DFT results

Within r2SCAN, Sr2CeZrN4 (P2/m, No. 10) ((1+1) SL) is found to have a volume of 15.8 A^3/atom.